First-principles data

Task: estimate the r²SCAN+rVV10 result for one Ru atom on suspended single-layer 1H-MoSe$_2$ with one O substituting for Se on the upper side (at the site where it settles coming from above) (remark: this method missed its lab check).
Answer: z coordinate relative to the sheet's mid-plane 2.56 Å

Task: estimate the r2SCAN result for an O atom (bonded to 3 Ga; to 4 Ga without the defect; 2.17 Å from the defect) at an O vacancy holding one H (charge +1; as H on metal; the missing O was bonded to 3 Ga and 1 Zn; nearest metals Ga at 2.1 Å, Zn at 2.2 Å, Ga at 2.4 Å, Ga at 2.5 Å and Ga at 3.1 Å) in low-density a-InGaZnO$_4$ model with ρ = 5.53 g·cm⁻³ (remark: such values missed their lab check; a learned potential made the glass; the structure isn't a minimum in HSE06).
Answer: oxygen-17 quadrupolar coupling C_Q 6.16 MHz and quadrupolar asymmetry 0.22

Task: estimate the r²SCAN ΔSCF on r²SCAN+rVV10 geometries result for a surface S atom (bonded to 3 Zn; accepting an H bond from S; 1.9 Å below the surface's top heavy atom; one of 4 alike) of zinc-blende ZnS(110), with one H2S for each top Zn, a third of them split into SH and H (remark: its lab check passed, but had no case like this; the surface is metastable, as it has a lower form).
Answer: S 2p3/2 core-electron binding energy (CEBE) relative to vacuum after calibration to a single measured line 166.10 eV, S 2p3/2 binding energy shift relative to the substrate peak -0.27 eV, S 2p3/2 BE shift from the substrate line (initial-state part only) -0.44 eV and core-hole screening contribution to the S 2p3/2 BE shift relative to the substrate signal 0.17 eV

Task: estimate the PBEsol ΔSCF on r²SCAN geometries result for interstitial F in germanium-I (at the measured lattice, charge +1, atom: Ge with 1 F at 1.90 Å and 3 Ge at 2.42 to 2.43 Å, 1.9 Å from the defect) (remark: such values missed their lab check; one k-point can split like atoms by about 0.3 eV; less sure, as charge may have moved towards the hole).
Answer: change in germanium 2p binding energy from its perfect-crystal value 0.79 eV